First-principles data

We ran LAK on r2SCAN geometries on an O atom (bonded to 1 In, 1 Ga and 1 Zn; 3.73 Å from the defect) at an O vacancy holding two H (charge 0; as two H on metals; the missing O was bonded to 2 Ga and 1 Zn; nearest metals Zn at 1.8 Å, Ga at 2.0 Å, Ga at 2.2 Å, In at 3.6 Å and Zn at 3.7 Å) in non-crystalline InGaZnO$_4$ formed by cooling at 270 kelvin per picosecond (remark: such values missed their lab check; a learned potential made the glass; includes a lasting rearrangement of the glass) and found that its oxygen-17 quadrupolar coupling C_Q is 4.55 MHz.